Calculated properties

At the DFT-r2SCAN level, Hf<sub>2</sub>ZrO<sub>6</sub> (space group P-62m, no. 189) shows a volume per atom of 9.9 Å^3/atom. According to DFT-PBE, CrCo (space group P4/mmm, no. 123) has a modulus of rigidity of 143 GPa and a modulus of elasticity of 362 GPa. At the DFT-PBE level, Tm<sub>2</sub>RhSn<sub>2</sub> (space group C2/m, no. 12) shows a volume per atom of 23.6 Å^3/atom. At the DFT-r2SCAN level, Cr<sub>3</sub>GeC (space group Cmcm, no. 63) shows a modulus of rigidity of 94 GPa and a modulus of elasticity of 230 GPa. According to at 1550 nm, r2SCAN carried to HSE06's gap by Miller's rule, half-Heusler LiCaP (wavelength: 1550) has a maximum phase-matched d<sub>eff</sub> at 1550 nm of 0.00 pm/V, a d_eff²/n³ for phase-matched SHG at 1550 nm of 0.00 pm²/V², a d<sub>powder</sub>(1550 nm) of 3.61 pm/V and a largest nonlinear optical coefficient d at 1550 nm with all waves polarised in the same direction of 4.93 pm/V. According to DFT-PBE, NaLuO2 (space group P63/mmc) has a mass density of 6.98 g/cm^3, an energy relative to competing phases of 20 meV atom⁻¹ and a cohesive energy of the solid of 5.63 eV per atom. At the r2SCAN+rVV10 level, Cs2MgNiH6 (space group I4/mmm) shows a mass density of 4.23 g/cm^3, an energy relative to competing phases of 203 meV atom⁻¹ and a cohesive energy of the solid of 2.34 eV per atom. According to DFT-r2SCAN, Y<sub>3</sub>Zr<sub>7</sub>Si<sub>8</sub> (space group P1, no. 1) has a magnetic moment per atom of 0.00 μB per atom. According to r2SCAN+rVV10, Cr5O12Cl3 (space group R3) has a volume per atom of 16.7 Å^3/atom. According to DFT-PBEsol, ZrFe<sub>4</sub>As<sub>2</sub> (space group P4<sub>2</sub>/mnm, no. 136) has a ΔH<sub>f</sub> of -0.45 eV per atom. At the r2SCANh level, NaAl<sub>3</sub>P<sub>2</sub>S<sub>2</sub> (space group P-4m2, no. 115) shows a ΔH<sub>f</sub> of -1.07 eV per atom. According to r2SCAN+U, Cr<sub>2</sub>CCl<sub>2</sub> (space group P-3m1, no. 164) has a ΔH<sub>f</sub> of -0.62 eV per atom.